Calculated properties

| Compound | Space group | System | Functional | Result |
|---|---|---|---|---|
| V₃CrO₈ | Cmmm, no. 65 | +1.5% biaxial strain in the (001) plane | MACE-MPA-0 (machine-learned potential) | atomic volume 10.4 A^3/atom |
| In₄GaAs₅ | R3m, no. 160 | - | PBEsol | min. optical phonon freq. at Γ (imag. as negative) 31.40 cm^-1 |
| ZrNbN₂ | P4/mmm, no. 123 | -2% uniaxial strain along [110] | PBE | lattice constant a 3.160 Å; lattice parameter c 4.527 Å; calculated density 7.793 g/cm³; average nearest-neighbor distance ⟨d_NN⟩ 2.209 Å; shortest Zr nearest-neighbour distance 2.209 Å; longest center-to-vertex distance in the Zr coordination polyhedron 2.263 Å |
| CuScO2 | P4/mmm | at 12 GPa | PBE | lattice constant a 3.807 Å; lattice parameter c 2.771 Å; calculated density 5.809 g/cm³; average nearest-neighbor distance ⟨d_NN⟩ 2.016 Å; Sc-site bond length averaged over the 8 nearest neighbours 2.354 Å |
| MgCdCa₈Se₁₀ | P3m1, no. 156 | - | r2SCAN | calculated density 3.354 g/cm³; average nearest-neighbor distance ⟨d_NN⟩ 2.840 Å; lattice constant a 4.946 Å; lattice parameter c 29.14 Å; Ca-site bond length averaged over the 4 nearest neighbours 2.871 Å |
| L12 Ni₃Ge | Pm-3m, no. 221 | on the lattice of Ni3Si | PBEsol | average nearest-neighbor distance ⟨d_NN⟩ 2.448 Å; Ge-site bond length averaged over the 12 nearest neighbours 2.448 Å |
| 3C-carborundum | F-43m, no. 216 | +1.2% uniaxial strain along [110] | PBEsol+D3(BJ) | elastic strain energy 2.063 meV atom⁻¹; uniaxial normal stress (compression negative) 5.343 GPa |
| HfSiC₂ | Pmm2, no. 25 | - | PBEsol | calculated density 7.791 g/cm³; average nearest-neighbor distance ⟨d_NN⟩ 1.830 Å; lattice constant a 2.639 Å; b-axis length 3.046 Å; lattice parameter c 6.114 Å; Hf-site bond length averaged over the 2 nearest neighbours 2.277 Å |
| PdNb2Te6 | - | sheet | r2SCAN+rVV10 | vacuum work function 4.89 eV |
| ReMo3S8 | Imm2 | - | PBE+D3(BJ) | formation energy -0.86 eV/atom |
| Cs₂K₂Mn₃O₅ | P-1, no. 2 | - | PBE+U | magnetic moment per atom 0.00 μB per atom |
| hafnium titanate (HfTiO₄) | C2/m, no. 12 | +3% biaxial strain in the (010) plane, other dimensions held | PBE | average nearest-neighbor distance ⟨d_NN⟩ 1.981 Å; shortest O nearest-neighbour distance 1.885 Å; longest center-to-vertex distance in the O coordination polyhedron 2.189 Å |